PET-OMat-S (machine-learned potential) gives Sc3CoRh2Pt6 [C2/m] (-1.2% biaxial strain in the (001) plane) an energy relative to the unstrained cell of 5.432 meV/atom and a mean in-plane stress, positive in tension of -4.815 GPa. PET-OMat-S (machine-learned potential) gives SnSr2Ba2S5 [P1] a volume of 30.1 Å³/atom. DFT (r2SCAN) gives NiCo3Hf2Si4 [C222] a volume of 13.1 Å³/atom. DFT-PBEsol predicts that MoReSe4 [Cmmm] has a calculated band gap of 0.00 eV. MACE-MPA-0 (machine-learned potential) gives Rh8HfMg3 [P3m1] a volume of 16.1 Å³/atom. DFT (r2SCAN) gives Hg9Li [Pmmm] a formation energy of -0.07 eV/atom. optB88-vdW gives W4Ti [Fmmm] a calculated band gap of 0.00 eV. DFT (r2SCAN) gives Al5P2Bi3 [Imm2] a volume of 26.8 Å³/atom. DFT-PBEsol predicts that In2Ni3Co [Cm] has a density of states within about 0.4 eV of the Fermi level of 1.089 states/eV per atom, a spin polarisation near the Fermi level of -36.77 % and a largest spin moment on one atom of 1.212 μB. MS-PBEl gives K4Au4SnPb [C2] (remark: doubtful: it includes the strain energy of another functional's geometry) a formation energy of -0.29 eV/atom. DFT-PBEsol predicts that Nb3HfO8 [R-3m] has a formation energy of -2.68 eV/atom. DFT-PBEsol gives In2B2PAs3 [Cm] a volume of 19.4 Å³/atom.